DFT results

Within r2SCAN+rVV10//rev-vdW-DF2, N2O* → N2* + O* on EtCp-precovered Rh(111) (1.9 EtCp/nm²) (1.57 nm² surface supercell) (remark: not checked against measurements; the slab's lower magnetic state isn't used) is found to have a reaction energy (each species adsorbed separately) of -2.34 eV.